With DFT-PBEsol, we obtain for Hf_In in wurtzite InN (charge state +1) a d(Hf–N) for the 4 closest N atoms of 2.06 angstrom.